Simulation summary

Task: estimate the r2SCAN+rVV10 result for the reaction SiHCl3(g) → SiHCl2* + Cl* (dissociative adsorption; SiHCl2 goes to the Ge atom and Cl to the Si atom) at the two atoms of one dimer (bare Si and bare Ge) on otherwise H-covered Si(001)-2×1 (2.36 nm² cell).
Answer: d(Si–Ge) at the TS (bond formed) 3.01 Å, d(Cl–Si) at the TS (bond formed) 2.38 Å, R(Si-Cl) in the transition-state geometry, bond broken 2.18 Å and lower bound on the imaginary mode frequency at the first-order saddle point 85 cm⁻¹

Q: What does r2SCAN+rVV10 give for the reaction SiH3CH3(g) → SiH2CH3* + H* (dissociative adsorption) at the two atoms of one dimer (bare Ge and bare Ge) on otherwise hydrogen-terminated Ge(001) 2x1 surface (2.56 nm² surface cell)?
A: The d(Si–Ge) at the TS (bond formed) is 2.83 Å, the d(H–Ge) at the TS (bond formed) is 1.66 Å, the R(Si-H) in the transition-state geometry, bond broken is 1.77 Å and the lower bound on the imaginary mode frequency at the first-order saddle point is 219 cm⁻¹.